Computed values

We ran RPBE + transition-state theory with r²SCAN vibrations on titanium disilicide (Cmcm, orthorhombic) (Ti excess of 0.2 at.%) (remark: the same calculation in r2SCAN missed its lab check on diffusion in compounds; leaves out a mechanism that could be faster; a lower path may exist) and found that its Arrhenius activation energy at 300 °C of the net-transport (not tracer) diffusivity of Ti (along c) is 4.56 eV, its log10 of the net-transport (not tracer) diffusivity of Ti in cm²/s at 100 °C (along c) is -58.6, its log10 of the net-transport (not tracer) diffusivity of Ti in cm²/s at 300 °C (along c) is -37.2 and its log10 of the net-transport (not tracer) diffusivity of Ti in cm²/s at 400 °C (along c) is -31.2.
When Ti5Si3 (P63/mcm) (0.2 at.% excess Si) is calculated with PBEsol + transition-state theory with r²SCAN vibrations (remark: the same calculation in r2SCAN missed its lab check on diffusion in compounds; a lower path may exist), the Arrhenius activation energy at 300 °C of the net-transport (not tracer) diffusivity of Ti (along c) is 3.82 eV, the log10 of the net-transport (not tracer) diffusivity of Ti in cm²/s at 100 °C (along c) is -50.2, the log10 of the net-transport (not tracer) diffusivity of Ti in cm²/s at 300 °C (along c) is -32.9 and the log10 of the net-transport (not tracer) diffusivity of Ti in cm²/s at 400 °C (along c) is -27.9.
When titanium monosilicide (Pnma, orthorhombic) (Si excess of 0.2 at.%) is calculated with PBEsol + transition-state theory with r²SCAN vibrations (remark: the same calculation in r2SCAN missed its lab check on diffusion in compounds; leaves out a mechanism that could be faster; a lower path may exist), the Arrhenius activation energy at 300 °C of the net-transport (not tracer) diffusivity of Ti (along c) is 3.38 eV, the log10 of the net-transport (not tracer) diffusivity of Ti in cm²/s at 100 °C (along c) is -50.2, the log10 of the net-transport (not tracer) diffusivity of Ti in cm²/s at 300 °C (along c) is -34.3 and the log10 of the net-transport (not tracer) diffusivity of Ti in cm²/s at 400 °C (along c) is -29.9.